Simulation summary

Compound & Space group & System & Functional & D(E) averaged from about 0.2 eV below to about 0.2 eV above E$_{F}$ [states/eV per atom] \\
\hline
CaNiSi$_{2}$ (11$\bar{2}$0) surface & P6$_{3}$/mmc, hexagonal & d$_{slab}$ = 9.6 Å & HSE06 & 0.299 \\
La$_{3}$GaO & P4/mmm, tetragonal & - & r2SCAN & 0.886 \\
Al$_{2}$Cu & P2$_{1}$/m, monoclinic & - & BEEF-vdW & 0.302 \\
Sc$_{4}$Ru$_{3}$Ga (10$\bar{1}$0) surface & R$\bar{3}$m, rhombohedral & d$_{slab}$ = 3.9 Å & WC & 0.716 \\